{"compound": "SiH3OC(CH3)(CHC(CH3)(O)) on Mo(111)", "method": "optB88-vdW//rev-vdW-DF2", "remark": "the same calculation in rev-vdW-DF2 missed its lab check; a lower, chelated state may have been missed", "adsorption energy (negative if bound) [eV]": -3.63, "formation energy (against CH4(g), H2O(g), SiH4(g) and H2(g)) [eV]": 1.37}